Crystal & Space group & Case & Method & Remark & Result \\
\hline
rhombohedral LaHfAs2 & R-3m & (11-20) surface, t_film = 10.0 Å & optB86b-vdW & - & work function 3.53 eV \\
monoclinic Sr2WO5 & C2 & - & WC & doubtful: it includes the strain energy of another functional's geometry & energy of formation -2.72 eV/atom \\
rhombohedral SrHfP2 & R3m & antimony substituting for phosphorus (Sb_P) (6-fold site), substituted fraction x = 1/14 & DFT (r2SCAN) & - & substitution energy 1.49 eV \\
tetragonal Hf4NiSi & P4/mcc & (101) surface, t_film = 8.0 Å & rMS-RPBEl & - & work function 3.45 eV \\
monoclinic Pd5Al6 & C2/m & - & DFT-LDA & - & density of states within about 0.4 eV of the Fermi level 0.321 states/eV per atom \\
L12 VPd3 & - & - & DFT (r2SCAN) & - & lattice constant a 3.877 Å \\
Mo4Rh5Zn & P4/mmm & (110) surface, 7.7 Å film & WC & - & calculated band gap 0.00 eV \\
Ti3ZnCN & P-3m1 & Si substituting for C, 1 in 8 & HSEsol & - & density of states within about 0.4 eV of the Fermi level 0.297 states/eV per atom \\
tetragonal FeAl5 & I4/mcm & neutral iron vacancy (V_Fe), 24-atom host supercell, Al-rich regime & WC & doubtful: it includes the strain energy of another functional's geometry & defect formation energy 0.87 eV \\
tetragonal LaRhNiGa2 & P4/nmm & neutral gallium vacancy (V_Ga) (5-fold site), 30-atom supercell, referenced to the pure elements & BLYP & doubtful: it includes the strain energy of another functional's geometry & defect formation energy 1.52 eV \\
tetragonal IrIn2O6 & P4_2/mnm & (001) surface, t_film = 4.9 Å & DFT (PBEsol) & - & density of states within about 0.2 eV of the Fermi level 0.703 states/eV per atom; largest spin moment on one atom 0.000 μB \\
triclinic MoWIn2O8 & P-1 & - & BLYP & doubtful: it includes the strain energy of another functional's geometry & energy of formation -1.86 eV/atom \\
LiNbO3-type ZnGeO3 & R3c & cobalt substituting for zinc (Co_Zn), substituted fraction x = 1/8 & DFT (PBEsol) & - & substitution energy 1.91 eV \\
Ba2TiNbO6 & Fm-3m & neutral Ti interstitial, 40-atom cell, from the pure elements & DFT (PBEsol) & - & defect formation energy 4.76 eV \\
YHBrI & - & neutral bromine vacancy (V_Br) in a sheet, 36-atom simulation cell & DFT (r2SCAN) & - & net spin moment of the cell 1 μB \\
trigonal Nb2W2SeTe7 & P3m1 & antimony substituting for tellurium (Sb_Te) (site 6 of 7), substituted fraction x = 1/21 & r2SCAN+rVV10 & - & substitution energy 1.39 eV \\
AgGaAl5 & P4/mmm & - & rMS-RPBEl & - & density of states within about 0.4 eV of the Fermi level 0.393 states/eV per atom \\
tetragonal La2Ni3PtSi3Ge & P-4m2 & - & hybrid DFT (HSE06) & - & volume 16.7 Å³/atom \\
monoclinic VTaO4 & P2/c & - & TPSSh & - & calculated gap between filled and empty levels 1.531 eV; largest spin moment on one atom 1.816 μB \\
tetragonal RhNbO4 & I4_1md & (110) surface, t_film = 11.9 Å & WC & - & electron affinity 6.04 eV \\
orthorhombic MgW2O6 & Pmn2_1 & calcium substituting for magnesium (Ca_Mg), substituted fraction x = 1/4 & OFR2 & - & density of states within about 0.4 eV of the Fermi level 0.287 states/eV per atom \\
orthorhombic LiAlSnSe4 & Imma & - & DFT (r2SCAN) & - & hole mass (harmonic mean over directions) 0.604 m_e; median energy of the optical transitions 5.321 eV \\
hexagonal SrRhAs & P6_3/mmc & neutral arsenic interstitial (As_i), 24-atom simulation cell & hybrid DFT (HSE06) & - & density of states within about 0.4 eV of the Fermi level 0.462 states/eV per atom \\
CdPbAsP & Cc & (010) surface, 4.3 Å film & DFT (r2SCAN) & - & electron affinity 4.34 eV \\